Simulation summary

r2SCAN predicts that Mg4Ag2In5 (space group P2/m) has an orbital-resolved DOS at E<sub>F</sub> for Ag 4d (eV⁻¹ per Ag atom) of 0.031, an orbital-resolved DOS at E<sub>F</sub> for In 5s (eV⁻¹ per In atom) of 0.098 and an orbital-resolved DOS at E<sub>F</sub> for In 5p (eV⁻¹ per In atom) of 0.38. r2SCAN predicts that CoNiAs<sub>4</sub> (space group P2/m) has an orbital-resolved DOS at E<sub>F</sub> for Co 3d (eV⁻¹ per Co atom) of 0.30, an orbital-resolved DOS at E<sub>F</sub> for Ni 3d (eV⁻¹ per Ni atom) of 0.15, an orbital-resolved DOS at E<sub>F</sub> for As 4s (eV⁻¹ per As atom) of 0.015 and an orbital-resolved DOS at E<sub>F</sub> for As 4p (eV⁻¹ per As atom) of 0.16. r2SCAN gives Cu<sub>6</sub>Au<sub>2</sub>Ge (space group P2/m) an orbital-resolved DOS at E<sub>F</sub> for Cu 3d (eV⁻¹ per Cu atom) of 0.11, an orbital-resolved DOS at E<sub>F</sub> for Au 5d (eV⁻¹ per Au atom) of 0.079, an orbital-resolved DOS at E<sub>F</sub> for Ge 4s (eV⁻¹ per Ge atom) of 0.073 and an orbital-resolved DOS at E<sub>F</sub> for Ge 4p (eV⁻¹ per Ge atom) of 0.50. r2SCAN predicts that V<sub>10</sub>Ga<sub>6</sub>C (space group P-31m) has an orbital-resolved DOS at E<sub>F</sub> for V 3d (eV⁻¹ per V atom) of 0.95, an orbital-resolved DOS at E<sub>F</sub> for Ga 4s (eV⁻¹ per Ga atom) of 0.012, an orbital-resolved DOS at E<sub>F</sub> for Ga 4p (eV⁻¹ per Ga atom) of 0.12 and an orbital-resolved DOS at E<sub>F</sub> for C 2p (eV⁻¹ per C atom) of 0.034. r2SCAN gives Ti<sub>5</sub>O (space group C2/c) an orbital-resolved DOS at E<sub>F</sub> for Ti 3d (eV⁻¹ per Ti atom) of 0.70 and an orbital-resolved DOS at E<sub>F</sub> for O 2p (eV⁻¹ per O atom) of 0.020. r2SCAN gives Sr<sub>2</sub>AgAu<sub>6</sub>Ge (space group C2/m) an orbital-resolved DOS at E<sub>F</sub> for Sr 4d (eV⁻¹ per Sr atom) of 0.38, an orbital-resolved DOS at E<sub>F</sub> for Ag 4d (eV⁻¹ per Ag atom) of 0.047, an orbital-resolved DOS at E<sub>F</sub> for Au 5d (eV⁻¹ per Au atom) of 0.073, an orbital-resolved DOS at E<sub>F</sub> for Ge 4s (eV⁻¹ per Ge atom) of 0.075 and an orbital-resolved DOS at E<sub>F</sub> for Ge 4p (eV⁻¹ per Ge atom) of 0.50. r2SCAN gives LaScAgIn (space group F-43m) an orbital-resolved DOS at E<sub>F</sub> for La 5d (eV⁻¹ per La atom) of 1.13, an orbital-resolved DOS at E<sub>F</sub> for La 4f (eV⁻¹ per La atom) of 0.070, an orbital-resolved DOS at E<sub>F</sub> for Sc 3d (eV⁻¹ per Sc atom) of 1.50, an orbital-resolved DOS at E<sub>F</sub> for Ag 4d (eV⁻¹ per Ag atom) of 0.089, an orbital-resolved DOS at E<sub>F</sub> for In 5s (eV⁻¹ per In atom) of 0.015 and an orbital-resolved DOS at E<sub>F</sub> for In 5p (eV⁻¹ per In atom) of 0.14. r2SCAN gives CaPd2Ga2 (space group P4/nmm) an orbital-resolved DOS at E<sub>F</sub> for Ca 3d (eV⁻¹ per Ca atom) of 0.44, an orbital-resolved DOS at E<sub>F</sub> for Pd 4d (eV⁻¹ per Pd atom) of 0.26, an orbital-resolved DOS at E<sub>F</sub> for Ga 4s (eV⁻¹ per Ga atom) of 0.072 and an orbital-resolved DOS at E<sub>F</sub> for Ga 4p (eV⁻¹ per Ga atom) of 0.63. r2SCAN predicts that TaNbMo<sub>2</sub>B<sub>4</sub> (space group Amm2) has an orbital-resolved DOS at E<sub>F</sub> for Ta 5d (eV⁻¹ per Ta atom) of 0.53, an orbital-resolved DOS at E<sub>F</sub> for Nb 4d (eV⁻¹ per Nb atom) of 0.67, an orbital-resolved DOS at E<sub>F</sub> for Mo 4d (eV⁻¹ per Mo atom) of 0.69 and an orbital-resolved DOS at E<sub>F</sub> for B 2p (eV⁻¹ per B atom) of 0.098. r2SCAN gives Pd<sub>6</sub>AuBi<sub>3</sub> (space group C2/m) an orbital-resolved DOS at E<sub>F</sub> for Pd 4d (eV⁻¹ per Pd atom) of 0.41, an orbital-resolved DOS at E<sub>F</sub> for Au 5d (eV⁻¹ per Au atom) of 0.098, an orbital-resolved DOS at E<sub>F</sub> for Bi 6s (eV⁻¹ per Bi atom) of 0.075 and an orbital-resolved DOS at E<sub>F</sub> for Bi 6p (eV⁻¹ per Bi atom) of 0.65. r2SCAN gives NbV<sub>5</sub>Cr<sub>6</sub> (space group Immm) an orbital-resolved DOS at E<sub>F</sub> for Nb 4d (eV⁻¹ per Nb atom) of 0.70, an orbital-resolved DOS at E<sub>F</sub> for V 3d (eV⁻¹ per V atom) of 0.96 and an orbital-resolved DOS at E<sub>F</sub> for Cr 3d (eV⁻¹ per Cr atom) of 0.73. r²SCAN+rVV10 predicts that Pt<sub>2</sub>Te<sub>4</sub>Cl (space group R-3m) has an orbital-resolved DOS at E<sub>F</sub> for Pt 5d (eV⁻¹ per Pt atom) of 0.078, an orbital-resolved DOS at E<sub>F</sub> for Te 5s (eV⁻¹ per Te atom) of 0.009, an orbital-resolved DOS at E<sub>F</sub> for Te 5p (eV⁻¹ per Te atom) of 0.31 and an orbital-resolved DOS at E<sub>F</sub> for Cl 3p (eV⁻¹ per Cl atom) of 0.19.